Calculated properties

| compound | symmetry | case | functional | remark | result |
|---|---|---|---|---|---|
| Ag3C3N3Te2S | Cm | - | GGA-PBEsol | doubtful: it relaxed to a cell whose proportions differ from the given one's by over 8% | ε(0) 6 |
| MgYSc2O | P4/mmm | - | MACE-MPA-0 (machine-learned potential) | - | cell volume per atom 20 Å³ per atom |
| SbNTe | P21/c | biaxial ε_∥ = +2%, (001) plane | PET-OMat-S+D3(BJ) (machine-learned potential) | doubtful: it relaxed to a cell whose proportions differ from the given one's by over 8%; without LO-TO splitting | highest optical phonon frequency at Γ 2408 cm^-1 |
| thortveitite-type Y2Si2O7 | - | biaxial ε_∥ = +1%, (001) plane | r²SCAN | - | elastic strain energy 1.724 meV/atom; avg. in-plane stress (+ = tension) 2.111 GPa |
| FeCuAl | P4/nmm | - | HSE | without LO-TO splitting | highest optical phonon frequency at Γ 298 cm^-1 |
| ordered Al0.75Ga0.25Te0.5Se0.25S0.25 | Cm | - | optB86b-vdW | doubtful: it includes the strain energy of another functional's geometry | formation enthalpy -0.6 eV per atom |
| Zr8Co3Ni | P422 | - | GGA-PBEsol | - | longitudinal acoustic velocity (polycrystalline average) 4.657 km s⁻¹; polycrystalline shear wave velocity 1.893 km s⁻¹; Debye temperature from elastic constants 245.3 K |
| In4AlGaN6 | Pm | - | GGA-PBEsol | - | cell volume per atom 14 Å³ per atom |
| Y2ZnAl | Fm-3m | - | HSE | - | calculated band gap 0.0 eV |
| ZnCdSSe | Cm | - | r2SCAN+D3(BJ)-ATM | - | cell volume per atom 24 Å³ per atom |
| Co4Al3Ge | P4/mmm | - | r²SCAN | - | magnetic moment 0.2 μ_B/atom |
| Na2PtSe2 | Cmc21 | +2.4% [010] uniaxial strain | PET-MAD-S 1.6 (machine-learned potential) | - | cell volume per atom 23 Å³ per atom |